First-principles data

transition-state theory on optB88-vdW//r2SCAN+rVV10 (no better than guessing on published processes) run on Si0.5Ge0.5(100)-(2×1), with one H on each dimer atom versus amorphous HfO2 with 6.7 OH per nm², initial uptake of tetrakis(dimethylamido)hafnium with no inhibitor, precursor at 10 Pa (remark: r2SCAN+rVV10 missed its lab check on sticking probabilities; first steps on ideal surfaces, not a film's selectivity; one patch of a glass that a learned potential made; this approach missed its lab check on selectivity; uptake on H-terminated SiGe may be too low) finished: log10 of the uptake rate on H-terminated SiGe over that on HfO2 (150 °C) = -0.7, log10 of the uptake rate on H-terminated SiGe over that on HfO2 (250 °C) = -1.8, log10 of the uptake rate on H-terminated SiGe over that on HfO2 (350 °C) = -2.5